Computed values

Compound; Symmetry; Functional; Remark; Formation energy from the elements [eV per atom]
ZnBeS2; I-42d; PET-OMat-S+D3(BJ) (machine-learned potential); -; -1.01
CoNi2W; Ama2; AM05; doubtful: it includes the strain energy of another functional's geometry; -0.10
GaAlBaO4; P6_3; DFT-r2SCAN; -; -2.87
Hf3TaRh2; P4/mmm; DFT-HSE06; doubtful: it includes the strain energy of another functional's geometry; -0.68